BiO2PaSr (#107) was studied in r²SCAN shifted to the HSE06 gap, where its refractive index at 589 nm (across c) equals 3.62 and its refractive index at 589 nm (along c) equals 4.76.